α-cristobalite SiO2(101) slab bearing 4.9 single silanols (≡Si-OH) per square nanometer of surface, band of the Si-O stretch of OH bonded to Si (mixed with the motion of the slab's own bonds; bend of OH bonded to Si; 5 modes per cell) at the reacting site before the step O-Hf(C5H5)(OH)2* + H2O → O-Hf(OH)3* + CpH (earlier: HfCp(NMe2)3 binds at O-H and loses NMe2 as HNMe2, then H2O replaces the grafted group's NMe2 with OH, releasing HNMe2 (twice)), cell area 1.6 nm²
functional: DFT-PBEsol
remark: not checked against measurements; rough, from few k-points
infrared intensity (per cell, summed over both in-plane directions): 590 km/mol